DFT results

Task: estimate the r2SCAN result for monoclinic Pd2HgAg (space group C2/m) (-2% biaxial strain in the (010) plane).
Answer: electronic DOS g(E_F) 0.396 states/eV per atom, strain energy 6.954 meV atom⁻¹ and avg. in-plane stress (+ = tension) -2.879 GPa

Q: What does r2SCAN give for monoclinic In3Ga2AlP6 (space group Cm)?
A: The mean atomic volume is 23.0 Å^3/atom.